Calculated properties

When cubic double perovskite MgO₆Sr₂Te is calculated with r²SCAN, the electron occupation of the 5s subshell per tellurium atom is 0.6, the occupied Te 5s band centre relative to the VBM is -9.18 eV, the electron occupation of the 5p subshell per tellurium atom is 1.2, the occupied Te 5p band centre relative to the VBM is -5.33 eV, the electron occupation of the 2p subshell per oxygen atom is 5.2 and the occupied O 2p band centre relative to the VBM is -2.20 eV.
When Cs2AgYF6 (Fm-3m) is calculated with r²SCAN, the electron occupation of the 5p subshell per cesium atom is 5.9, the occupied Cs 5p band centre relative to the VBM is -7.08 eV, the electron occupation of the 4d subshell per silver atom is 10, the occupied Ag 4d band centre relative to the VBM is -0.66 eV, the electron occupation of the 4d subshell per yttrium atom is 1.0 and the occupied Y 4d band centre relative to the VBM is -4.18 eV.